Tricarbonyl(trimethylenemethane)ruthenium adsorbed on a full inhibitor layer of CF3COOH (bound by CF3COOH + OH* → C2O2F3* + H2O; 3.4 per nm²), less one molecule per cell, on amorphous SiO2 surface with an OH density of 4.1 nm⁻² (1.45 nm² cell, gas at 10 Pa) was studied in transition-state theory on ωB97M-V//r2SCAN+rVV10 (remark: not checked against measurements; one patch of a glass that a learned potential made; the slab has a lower form; with estimated vibrations), where its log10 θ_eq of the intact molecule at 250 °C, neglecting reactions equals -8.0.